DFT results

compound; space group; functional; electronic DOS at the Fermi energy [per eV per atom]
Ca2Ga3Al5; P-4m2; r²SCAN; 0.26
La3Ga2Al9; Immm; r²SCAN; 0.27
LaScPt2; Amm2; r²SCAN; 0.63
Pt3Bi2S2; C2/m; r²SCAN; 0.23
LaNiAl9; P63/mmc; r²SCAN; 0.41
Yb2BeSi3; Fmmm; r²SCAN; 0.53
Cs2PdAuBr6; I4/mmm; r2SCAN+rVV10; 0.16
Fe2CoAl2B2; Cmmm; r²SCAN; 0.27